Calculations on PdCuTe2Se2 (P2) (4 + 4 superlattice) with DFT (r2SCAN) yield an average distance from Te to its 3 nearest neighbors of 2.709 Å and an average distance from Se to its 3 nearest neighbors of 2.480 Å.